Calculated properties

When Sr3LaNb3O12 (R3) is calculated with r2SCAN shifted to the HSE06 gap, the refractive index at 589 nm (across c) is 2.20 and the refractive index at 589 nm (along c) is 2.05.
We ran r2SCAN shifted to the HSE06 gap on MgZn2WO6 (R3) and found that its refractive index at 589 nm (across c) is 2.20 and its refractive index at 589 nm (along c) is 2.16.
When CsAgCo2Cl8 (P1) is calculated with r2SCAN+U+rVV10 shifted to the HSE06 gap, the refractive index at 589 nm (nearly perpendicular to the ab plane) is 1.93, the refractive index at 589 nm (at 22° from b) is 0.39 and the refractive index at 589 nm (at 7° from a) is 0.47.
We ran r2SCAN+U shifted to the HSE06 gap on LiCaMoF6 (P42nm) and found that its refractive index at 589 nm (across c) is 1.52 and its refractive index at 589 nm (along c) is 1.55.
We ran r2SCAN+U shifted to the HSE06 gap on TlW(PO4)2 (P-1) and found that its refractive index at 589 nm (at 42° from b) is 1.81, its refractive index at 589 nm (at 46° from c) is 2.00 and its refractive index at 589 nm (at 46° from a) is 2.04.
We ran r2SCAN shifted to the HSE06 gap on NaLiO (P4/nmm) and found that its refractive index at 589 nm (across c) is 1.63 and its refractive index at 589 nm (along c) is 1.66.
When dellaite (Ca6Si3O11(OH)2) is calculated with r2SCAN shifted to the HSE06 gap, the refractive index at 589 nm (at 20° from b) is 1.67, the refractive index at 589 nm (at 40° from c) is 1.68 and the refractive index at 589 nm (at 48° from a) is 1.68.
When Ba2CaB6O12 (R-3c) is calculated with r2SCAN shifted to the HSE06 gap, the refractive index at 589 nm (across c) is 1.69 and the refractive index at 589 nm (along c) is 1.60.
When monoclinic NiP2 is calculated with r2SCAN shifted to the HSE06 gap, the refractive index at 589 nm (nearly perpendicular to the bc plane) is 4.02, the refractive index at 589 nm (at 9° from c) is 4.55 and the refractive index at 589 nm (along b) is 4.74.
We ran r2SCAN+U shifted to the HSE06 gap on InV(PO4)2 (C2/m) and found that its refractive index at 589 nm (along b) is 1.72, its refractive index at 589 nm (at 23° from c) is 1.77 and its refractive index at 589 nm (at 23° from a) is 1.84.
We ran r2SCAN shifted to the HSE06 gap on RbCu3O2 (P-3m1) and found that its refractive index at 589 nm (across c) is 2.34 and its refractive index at 589 nm (along c) is 1.83.
When CsTlInCl3 (C2/m) is calculated with r2SCAN+rVV10 shifted to the HSE06 gap, the refractive index at 589 nm (along b) is 2.16, the refractive index at 589 nm (perpendicular to the ab plane) is 2.25 and the refractive index at 589 nm (along a) is 2.32.
We ran r2SCAN+U shifted to the HSE06 gap on Li5NiMn2O8 (C2/m) and found that its refractive index at 589 nm (at 48° from c) is 2.23, its refractive index at 589 nm (at 14° from a) is 2.44 and its refractive index at 589 nm (along b) is 2.47.
We ran r2SCAN+U shifted to the HSE06 gap on Na2InUBr8 (P2/m) and found that its refractive index at 589 nm (along b) is 1.84, its refractive index at 589 nm (at 36° from a) is 1.86 and its refractive index at 589 nm (at 39° from c) is 1.94.
When K4YNp3S8 (R-3m) is calculated with r2SCAN+rVV10 shifted to the HSE06 gap, the refractive index at 589 nm (across c) is 2.81 and the refractive index at 589 nm (along c) is 2.25.
We ran r2SCAN+rVV10 shifted to the HSE06 gap on C14H15N3O4 (P-1) and found that its refractive index at 589 nm (at 13° from c) is 1.54, its refractive index at 589 nm (nearly perpendicular to the bc plane) is 1.91 and its refractive index at 589 nm (at 23° from b) is 2.63.
We ran r2SCAN+rVV10 shifted to the HSE06 gap on Bi2Hg3S2Cl8 (C2/m) and found that its refractive index at 589 nm (nearly perpendicular to the ab plane) is 2.24, its refractive index at 589 nm (along b) is 2.33 and its refractive index at 589 nm (at 3° from a) is 2.34.
When FeTaNbO6 (P42nm) is calculated with r2SCAN+U shifted to the HSE06 gap, the refractive index at 589 nm (across c) is 2.43 and the refractive index at 589 nm (along c) is 2.57.
We ran r2SCAN+rVV10 shifted to the HSE06 gap on ordered Sn0.8Ge0.2Te (I4) and found that its refractive index at 589 nm (across c) is 3.06 and its refractive index at 589 nm (along c) is 5.05.
When C3H3N5O4 (P2_1/c) is calculated with r2SCAN+rVV10 shifted to the HSE06 gap, the refractive index at 589 nm (at 33° from a) is 1.63, the refractive index at 589 nm (at 47° from c) is 1.80 and the refractive index at 589 nm (along b) is 1.92.
We ran r2SCAN shifted to the HSE06 gap on CuGaOS (P21/c) and found that its refractive index at 589 nm (along b) is 2.21, its refractive index at 589 nm (at 6° from c) is 2.29 and its refractive index at 589 nm (nearly perpendicular to the bc plane) is 2.84.
We ran r2SCAN+rVV10 shifted to the HSE06 gap on C18H12Br2F4N2 (P-1) and found that its refractive index at 589 nm (at 19° from a) is 1.51, its refractive index at 589 nm (at 45° from c) is 1.93 and its refractive index at 589 nm (at 49° from b) is 2.02.
When Ba4MgGe2N6 (Fddd) is calculated with r2SCAN shifted to the HSE06 gap, the refractive index at 589 nm (along a) is 2.48, the refractive index at 589 nm (along b) is 2.43 and the refractive index at 589 nm (along c) is 2.47.
We ran r2SCAN+rVV10 shifted to the HSE06 gap on Cs3RbAu2Sb2 (Pm) and found that its refractive index at 589 nm (at 25° from a) is 2.59, its refractive index at 589 nm (at 46° from c) is 3.82 and its refractive index at 589 nm (along b) is 4.07.